First-principles data

| Formula | Case | Theory | Remark | C_Q(⁷¹Ga) [MHz] |
|---|---|---|---|---|
| amorphous InGaZnO4 (cooled at 3 K/ps) | Ga atom (bonded to 4 O; 3.73 Å from the defect) at an O vacancy (charge +2; the missing O was bonded to 1 In, 1 Ga and 2 Zn; nearest metals Zn at 2.1 Å, In at 2.2 Å, Zn at 2.3 Å, Ga at 2.6 Å and Ga at 3.6 Å) | HSE06 on r2SCAN geometries | such values missed their lab check; a learned potential made the glass; includes a lasting rearrangement of the glass | 19.9 |